Computed values

otherwise unpassivated InP(110) surface, reaction AsH3(g) + Cl* → AsH2* + HCl(g) (exchange with a surface group; the molecule's H atom bonds to the surface group's Cl atom, and the rest of the molecule stays on the surface) at a surface In atom, adjacent P-H group, surface supercell of 1.47 nm²
functional: rev-vdW-DF2//r²SCAN+rVV10
remark: not checked against measurements; the barrier may be largely the molecule's release from another site; the saddle may be that of another motion
activation barrier relative to the adsorbed state: 1.09 eV
ETS − E(separated reactants): 0.38 eV
ΔE‡_rev (adsorbed products): 0.02 eV
overall reaction barrier, maximum energy rise from any state to a subsequent state, including product desorption: 1.41 eV

gaseous Zr(MeCp)Me(OMe), name: methoxo(methyl)(methylcyclopentadienyl)zirconium
functional: G0W0@ωB97X-D3(BJ)//ωB97X-D3(BJ)
remark: not checked against measurements
binding energy of occupied level 13, counted from the highest, with levels of like energy grouped: 15.1 eV
binding energy of occupied level 14, counted from the highest, with levels of like energy grouped: 15.2 eV
binding energy of occupied level 15, counted from the highest, with levels of like energy grouped: 16.8 eV
binding energy of occupied level 16, counted from the highest, with levels of like energy grouped: 17.7 eV
binding energy of occupied level 17, counted from the highest, with levels of like energy grouped: 18.1 eV
binding energy of occupied level 18, counted from the highest, with levels of like energy grouped: 20.6 eV

SiO2(101) (α-cristobalite, single SiOH: 4.9 nm⁻²), S atom (in C2H7NSSb; bonded to H and Sb) of the adsorbed product of the step O-Sb(NMe2)2* + H2S → O-Sb(NMe2)(SH)* + HNMe2 (earlier: Sb(NMe2)3 binds at O-H and loses NMe2 as HNMe2), coverage = 0.61/nm2
functional: HSE06 ΔSCF on r²SCAN+rVV10 geometries
remark: not checked against measurements; the product may have lower forms; less sure, as electrons probably drifted into a level that the hole pulls down
S 2p3/2 XPS peak shift in binding energy, referenced to S with 2 bonded H neighbours in H2S vapour: -1.70 eV

clean (010) surface of β-Ga2O3, surface O atom (bonded to Ga, and to Cl of the adsorbate; 0.3 Å above the adsorbate-free surface's top heavy atom) beside reacted Cl2 (split into Cl (on O) and Cl (on Ga)), coverage = 0.73/nm2
functional: r²SCAN ΔSCF on r²SCAN+rVV10 geometries
remark: its lab check passed, but had no case like this; the surface is metastable, as it has a lower form; other products may be lower
initial-state O 1s chemical shift referenced to the substrate signal: 2.55 eV

Ge (germanium), N_Ge–B_Ge pair, total magnetization (μB): 0 for q = 0, 1 for q = -1
functional: r²SCAN
remark: the pair isn't bound at some charges; this method missed its lab check
(0/-) acceptor level above the valence band: 0.35 eV
(0/-) acceptor level below the conduction band: 0.10 eV

CuAu-I ordered As2GaIn, H_i–V_Ga pair, In and Ga in alternate (001) planes (the real alloy is mostly random), charge -2, Cs symmetry, local vibrational mode: the highest of 3, mainly a stretch of As-H
functional: r²SCAN
KE(defect H)/KE(mode): 0.99
inclination to the c axis of the motion of the hydrogen atom in the defect: 53 °

ZrO2, tetragonal, S.G. P42/nmc, on a (101) polar-phase template at -1% epitaxial strain, each phase in its own minimum-energy orientation
functional: HSE06 on r²SCAN+rVV10 geometries
remark: the same calculation in r2SCAN+rVV10 missed its lab check
energy relative to the polar orthorhombic Pca2_1 film: 31.9 meV per formula unit

reaction 2 Co(tmeda)Cl2(g) + SiCl4(g) + 4 H2(g) → Co2Si(s) + 2 tmeda(g) + 8 HCl(g), tmeda: tetramethylethylenediamine
functional: RPBE//rev-vdW-DF2
remark: this method missed its lab check, putting depositions too far uphill
ΔE_elec of reaction: 2.54 eV
Gibbs reaction energy at 200 °C, all gases at 1 bar each: 0.21 eV
Gibbs reaction energy at 300 °C, all gases at 1 bar each: -0.24 eV
Gibbs reaction energy at 400 °C, all gases at 1 bar each: -0.68 eV

N2O(ads) → NO(ads) + N(ads) on Mo(110) at a CO precoverage of 10.7 nm⁻², periodic surface cell of 1.12 square nanometres
functional: rev-vdW-DF2
remark: this method missed its lab check on clean surfaces' barriers; an adsorbed state may be short-lived; the barrier may be too high, as the path starts above the reactants' lowest state
forward barrier Ea,fwd, referenced to the adsorbed reactant: 0.60 eV

amorphous In-Ga-Zn oxide (In:Ga:Zn = 1:3:6), Ga atom (bonded to 4 O; 2.53 Å from the defect) at interstitial H (charge -1; as H on metal; nearest metals Zn at 1.6 Å, Zn at 1.8 Å, Ga at 2.5 Å, Zn at 3.1 Å and Zn at 3.3 Å)
functional: r²SCAN
remark: such values missed their lab check; a learned potential made the glass; usually not the lowest form at this charge
gallium-71 quadrupolar coupling C_Q: -21.1 MHz
electric field gradient asymmetry parameter: 0.11

clean c-TaN(100) substrate, distorted, after CF adsorption, coverage 0.65 per nm², reacted: split into C (on N and Ta) and F (on Ta), 1 C-F bond opened
functional: r²SCAN+rVV10
remark: this method missed its lab check; the thin slab distorts; the surface is metastable, as it has a lower form; other products may be lower
reactive chemisorption energy, gas-phase reference (negative = exothermic): -7.44 eV

RuH(PF3)2* → RuH(PF3)* + PF3* on the (110) face of CsCl-type RuSi, Ru/Si-terminated, with an Si precoverage of 12.3 per nm², periodic surface cell of 0.97 square nanometres
functional: harmonic transition-state theory on optB88-vdW//rev-vdW-DF2
remark: the same calculation in rev-vdW-DF2 missed its lab check on clean surfaces' barriers; the surface itself rearranges
lg(k_fwd/s⁻¹) at 200 °C: 2.5
lg(k_fwd/s⁻¹) at 300 °C: 4.4
lg(k_fwd/s⁻¹) at 400 °C: 5.8
log10(k_rev/s⁻¹) at 300 °C, per site at unit coverages: 7.6

Mg4 cluster adsorbed on the bare WC(0001) surface with W termination, lowest-energy structure found, unreacted with the surface
functional: r²SCAN+rVV10
remark: this method missed its lab check
energy released per atom when isolated adatoms aggregate into the cluster (positive if exothermic): 0.18 eV
formation energy per metal atom (reference: bulk metal): -0.35 eV
cohesive energy per atom of the adsorbed cluster, including its bonding to the surface, vs. free atoms (positive = bound): 2.16 eV
fragmentation energy into adsorbed clusters of 2 and 2 atoms: 0.38 eV

HfSiO4 (I41/amd), Mn on Hf's site, charge 0, spin 3/2, about C2v symmetry, nucleus: O with 1 Si at 1.60 Å and 1 Hf at 2.00 Å, 2.81 Å from the atom with the most spin, mean of 2 alike
functional: HSE06
p-orbital spin population in the atom's PAW sphere: 0.010 electrons

Be at the Σ3 (111)[1-10] symmetric tilt grain boundary in fcc Cu, one solute atom per 0.66 nm²
functional: r²SCAN
remark: this method missed its lab check
ΔE_seg for the most stable segregation site, bulk Cu substitutional reference (negative = attractive): -0.01 eV

α-Ga2O3 (R-3c) doped with Ce on 6.25% of the Ga sites (2.6×10²¹ cm⁻³), periodic dopants in charge state q = 0, undoped lattice parameters from r2SCAN, w/o SOC
functional: r²SCAN
remark: not checked against measurements; dopant states pin the Fermi level, so the carrier count is an estimate
EF relative to the CB edge (undoped host, rigid bands, equal number of added electrons): 0.491 eV
rigid-band density of states at the Fermi level of the undoped host at the same electron concentration: 8e+20 per eV per cm³